Calculated properties

ordered Mg0.5Hg0.25Zn0.25S in Cm
functional: r²SCAN0
calculated electronic band gap: 3.31 eV

Mg5Ni6Al in Immm, in the unit cell of Mg5Pt6Al
functional: HSE06
calculated electronic band gap: 0.00 eV

ordered SnS0.4Se0.6 in I4/mmm
functional: LDA
calculated electronic band gap: 0.00 eV

OsO2F4 in P6_1, under biaxial strain of +0.5% in the (0001) plane
functional: HSE06+D3(BJ)
calculated electronic band gap: 3.86 eV

CuGaSe2 in P4_2/m
functional: PBEsol
calculated electronic band gap: 1.50 eV
expt.: CuGaSe2 (I-42d): band gap = 1.68 eV (bulk)

Ni5CdP in P4/mmm
functional: HSE12s+SOC
calculated electronic band gap: 0.00 eV

Al3S2 in R-3m, on the lattice of Al3Se2
functional: HSE03
calculated electronic band gap: 0.00 eV

WTi2IrO8 in Cmm2, at 20 GPa
functional: BEEF-vdW
calculated electronic band gap: 0.00 eV

ordered Mg0.8Cd0.2Te in P3m1
functional: HSE06
calculated electronic band gap: 2.46 eV

WIr5Pd2 in Fmmm
functional: r2SCAN
calculated electronic band gap: 0.00 eV

BaTeBr in Immm
functional: r²SCAN+D4
calculated electronic band gap: 0.68 eV

C9H4Cl3IO in P-1, at a pressure of 1.5 GPa
functional: HSE06+D3(BJ)
calculated electronic band gap: 4.24 eV